{"compound": "Nb2Ni2GeSi", "space_group": "Pmc21", "method": "PET-OMat-S (machine-learned potential)", "modulus of rigidity (Hill average) [GPa]": 90.56, "isotropic Young's modulus in the Voigt–Reuss–Hill (VRH) scheme [GPa]": 235.0, "polycrystalline Poisson's ratio ν (Hill average)": 0.298, "longitudinal acoustic velocity (polycrystalline average) [km s⁻¹]": 6.282, "aggregate shear-wave velocity V_S [km s⁻¹]": 3.372, "Debye temperature Θ_D from the average sound velocity [K]": 464.7}
{"compound": "magnesium nickel oxide (Mg6NiO8)", "space_group": "#225", "method": "PBEsol", "modulus of rigidity (Hill average) [GPa]": 107.4, "isotropic Young's modulus in the Voigt–Reuss–Hill (VRH) scheme [GPa]": 259.0, "stiffness matrix element C11 [GPa]": 280.8, "stiffness matrix element C12 [GPa]": 79.84, "stiffness matrix element C44 [GPa]": 112.2, "polycrystalline Poisson's ratio ν (Hill average)": 0.206}
{"compound": "ZrAuGa", "space_group": "P63mc", "method": "PET-OMat-S (machine-learned potential)", "modulus of rigidity (Hill average) [GPa]": 57.38, "isotropic Young's modulus in the Voigt–Reuss–Hill (VRH) scheme [GPa]": 148.1, "stiffness matrix element C11 [GPa]": 211.9, "stiffness matrix element C12 [GPa]": 105.6, "stiffness matrix element C13 [GPa]": 72.44, "stiffness matrix element C33 [GPa]": 156.6}
{"compound": "ordered Mg0.5Hg0.5Se", "space_group": "#31", "method": "r²SCAN", "modulus of rigidity (Hill average) [GPa]": 15.61, "isotropic Young's modulus in the Voigt–Reuss–Hill (VRH) scheme [GPa]": 42.36, "polycrystalline Poisson's ratio ν (Hill average)": 0.357, "longitudinal acoustic velocity (polycrystalline average) [km s⁻¹]": 3.508, "aggregate shear-wave velocity V_S [km s⁻¹]": 1.653, "Debye temperature Θ_D from the average sound velocity [K]": 182.8}